O substituting for B in Th3B2C3 (space group P2/m) (1 in 8) was studied in r²SCAN, where its substitution energy E_sub equals -1.72 eV.

Within PET-OMat-S+D3(BJ) (machine-learned potential), ordered MgSn0.5Si0.5N2 (space group I-4, #82) is found to have a shear modulus (VRH average) of 76.61 GPa, a modulus of elasticity (Hill average) of 196.2 GPa, an elastic stiffness c11 of 227.7 GPa, an elastic stiffness c12 of 100.6 GPa, an elastic stiffness c13 of 126.9 GPa and an elastic stiffness c33 of 180.3 GPa.

Within GGA-PBEsol, a (100)-oriented surface of InBAlAs3 (space group Imm2, #44) (3.8 Å film) is found to have an E_vac − E_CBM of 3.93 eV.

Fe2CoCu (space group Pmmm) was studied in GGA-PBE, where its electronic DOS in a window of about ±0.2 eV centered on the Fermi energy equals 0.889 states/eV per atom, its Fermi-surface average of vF equals 2.962 10⁵ m/s, its electron spin polarization in an energy window around EF equals -58.25 %, its highest spin moment of any atom equals 2.588 μ_B, its shear modulus (VRH average) equals 48.96 GPa and its modulus of elasticity (Hill average) equals 133.3 GPa.